{"compound": "tetragonal Sc4In2O", "space_group": "I4/mmm, tetragonal", "method": "HSE06 hybrid DFT", "remark": "doubtful: it includes the strain energy of another functional's geometry", "E_f [eV atom⁻¹]": -1.22}
{"compound": "trigonal Nb2Os", "space_group": "P-3m1, trigonal", "method": "DFT-LDA", "volume per atom [Å3/atom]": 15.9}